Zr4SiC2 (space group P21/m), neutral Si vacancy, 28-site supercell, all Δμ = 0 relative to the elemental phases
functional: HSE06 hybrid DFT
remark: doubtful: it includes the strain energy of another functional's geometry
energy of formation: 3.0 eV

CdHg2ZnTe4 (space group P-42m), neutral Zn-on-Hg antisite, 32-atom cell, from the pure elements
functional: r2SCAN+D3(BJ)-ATM
energy of formation: -0.7 eV

FeRu5Sc6 (space group Immm), neutral Sc antisite on the Ru site (site 2 of 3), 24-site supercell, all Δμ = 0 relative to the elemental phases
functional: MACE-MPA-0 (machine-learned potential)
energy of formation: 0.7 eV

PtFe4Mo (space group F-43m), neutral Mo vacancy, 24-site supercell, all Δμ = 0 relative to the elemental phases
functional: PET-OMat-S (machine-learned potential)
energy of formation: 3.0 eV

In4N2PAs (space group P3m1), neutral In vacancy (next to 4 N), 32-site supercell, all Δμ = 0 relative to the elemental phases
functional: HSE06 hybrid DFT
remark: doubtful: it includes the strain energy of another functional's geometry
energy of formation: 5.1 eV

MoTa2N3 (space group Pmc21), neutral N vacancy (next to 4 Mo and 1 Ta), 24-site supercell, all Δμ = 0 relative to the elemental phases
functional: PET-OMAD-S (machine-learned potential)
energy of formation: 1.1 eV

CaAu7 (space group Fm-3m), neutral Au vacancy (next to 12 Au), 32-atom cell, Au-rich
functional: MS-B86bl
remark: doubtful: it includes the strain energy of another functional's geometry
energy of formation: 0.8 eV

VCa2O3 (space group Immm), neutral Ca vacancy, 36-site supercell, all Δμ = 0 relative to the elemental phases
functional: r2SCAN meta-GGA
energy of formation: 3.2 eV